Calculated properties

formula & space group & method & depth of the electron polaron state below the conduction band minimum [eV] & self-trapping energy EST for electrons [eV] \\
\hline
Ca3WO6 & P21/c & r2SCAN meta-GGA & 1.42 & 0.46 \\